MgCrBO4 [Pnma], for T = 600 K / r2SCAN+U / lattice contribution to the thermal conductivity parallel to a 5.5 W/m-K / b-axis lattice thermal conductivity 11 W/m-K / lattice thermal conductivity κ_l in the c direction 12 W/m-K